Simulation summary

| Formula | System | Theory | Remark | Result |
|---|---|---|---|---|
| anatase-type TiO2 with Ti-site co-doping by 2 In and 1 W per 16 formula units | lowest arrangement found, stress-free, space group C2, the ideal anatase cell's axes a ≤ b | PBEsol | the same calculation in r2SCAN+rVV10 missed its lab check; the cell is polar, so this may be a frozen ferroelectric's response | soft-mode frequency ωs in the a direction 234 cm-1; b-axis soft-mode frequency 234 cm-1; soft-mode frequency (E ∥ c) 317 cm-1; Δε_soft/ε_ion along a 0.24; Δε_soft/ε_ion along b 0.24; c-axis soft-mode contribution normalized to the c-axis ionic dielectric constant 0.30 |
| a-In–Ga–Zn–O with cation ratio In:Ga:Zn = 5:1:6 | O atom (bonded to 2 In and 3 Zn; 2.76 Å from the defect) at an O vacancy holding one H (charge -1; as H on metal; the missing O was bonded to 1 In and 2 Zn; nearest metals Zn at 1.9 Å, Zn at 2.0 Å, In at 2.4 Å, In at 2.7 Å and Zn at 2.8 Å) | r²SCAN | such values missed their lab check; a learned potential made the glass; metals trap two of the electrons, and in HSE06 such forms are almost never as stable as charge +1 | C_Q (e²qQ/h) of ¹⁷O 2.82 MHz; asymmetry ηQ of the quadrupole coupling tensor 0.30 |
| diamond (C) | substitutional B neighboring substitutional Mg, charge +1, spin 1, about C3v symmetry, nucleus: C with 4 C at 1.48 to 1.55 Å, 1.48 Å from the atom with the most spin, mean of 3 alike | HSE06 | - | ¹³C Fermi contact term a -7.79 MHz; axial component b of the carbon-13 hyperfine tensor (A∥ = a + 2b) 0.92 MHz; net unpaired spin inside the atomic Voronoi polyhedron 0.000 electrons; s-orbital spin population in the atom's PAW sphere -0.002 electrons; net p-electron spin within the atom's projector augmented-wave sphere -0.005 electrons |
| the reaction SiCl4* → SiCl3* + Cl* on Si-terminated Mo3Si(110) precovered with 8.9 O per nm² | 1.35 nm² cell | harmonic transition-state theory on optB88-vdW//rev-vdW-DF2 | the same calculation in rev-vdW-DF2 missed its lab check on clean surfaces' barriers; the layer has a lower arrangement that the search missed; the layer rearranges into a higher form than its reference, and a lower one may exist | log10(kf/s⁻¹) at 200 °C -1.7; log10(kf/s⁻¹) at 300 °C 0.7; log10(kf/s⁻¹) at 400 °C 2.4; log10(reaction probability per collision from the gas) at 300 °C, site blocking by the layer ignored -9.9 |